DFT results

Compound & Method & Result \\
\hline
O on Se's site beside a vacancy of Se across the layer in free-standing monolayer 2H-WSe2 & dielectric-dependent range-separated hybrid r2SCAN & stable charge state at midgap Fermi level 0.00 e; most positive thermodynamically stable charge 0.00 e; lowest thermodynamically stable charge state -1 e \\
As_S in free-standing monolayer 2H-WS2 & dielectric-dependent range-separated hybrid r2SCAN & stable charge state at midgap Fermi level -1 e; most positive thermodynamically stable charge 1 e; lowest thermodynamically stable charge state -1 e \\
O on an outer site of S in free-standing monolayer TiS3 & rev-vdW-DF2 & stable charge state at midgap Fermi level 0.00 e \\
Cr_Zr point defect in suspended monolayer 1T-ZrSe2 & rev-vdW-DF2 & stable charge state at midgap Fermi level -1 e \\
Y on Hf's site in free-standing monolayer 1T-HfS2 & rev-vdW-DF2 & stable charge state at midgap Fermi level -1 e \\
Pt_Mo in free-standing monolayer 2H-MoS2 & r2SCAN+rVV10 & stable charge state at midgap Fermi level 0.00 e \\
O adatom on freestanding monolayer 1T-SnS2 & r2SCAN+rVV10 & stable charge state at midgap Fermi level 0.00 e \\
Re on Mo's site beside an adatom of H in free-standing monolayer 2H-MoSe2 & r2SCAN+rVV10 & stable charge state at midgap Fermi level 0.00 e \\
Zn_Sn point defect in unsupported puckered 2D SnSe & rev-vdW-DF2 & stable charge state at midgap Fermi level 0.00 e \\
Rh on Mo's site in free-standing monolayer 2H-MoTe2 & r2SCAN+rVV10 & stable charge state at midgap Fermi level 0.00 e \\
S_Se point defect in suspended monolayer 1T-SnSe2 & dielectric-dependent range-separated hybrid r2SCAN & stable charge state at midgap Fermi level 0.00 e; one and only stable charge state 0.00 e \\
Ag on Pd's site beside a vacancy of Se in free-standing monolayer PdSe2 (pentagonal) & r2SCAN+rVV10 & stable charge state at midgap Fermi level 0.00 e \\